1. clean (100) surface of MgO, O atom (bonded to C, and to Mg of the surface; accepting an H bond from O) of intact adsorbed acetylacetone (enol), adsorbed at a surface density of 0.71 × 10¹⁴ per cm²: r2SCAN ΔSCF on r2SCAN+rVV10 geometries (remark: at best metastable, as a reacted form is lower) O 1s CLS in the initial-state approximation, relative to the substrate peak 3.01 eV
2. clean monoclinic HfO2(-111) surface, C atom (bonded to 3 H and Si; one of 3 alike) of intact adsorbed SiMe3(NMe2), adsorbed at a surface density of 0.76 × 10¹⁴ per cm²: HSE06 ΔSCF on r2SCAN+rVV10 geometries (remark: not checked against measurements) C 1s core-level shift relative to C bonded to 3 H and one Si in gas-phase SiMe3(NMe2) 0.30 eV
3. zinc-blende GaAs, substitutional S on the As site paired with substitutional Si on the As site, charge 0, Cs symmetry, local vibrational mode: the highest of 3: HSE06 at r2SCAN's lattice ω_harm (64-site cell, 1 k-point) 395 cm-1
4. RhSi(100) slab (Pnma), outer planes as cut: Si/Si/Rh/Rh at depths of 0.0/0.7/1.7/1.8 Å, axes: 5.6 × 3.1 × 6.4 Å: optB88-vdW//rev-vdW-DF2 (remark: not checked against measurements) electron work function 5.1 eV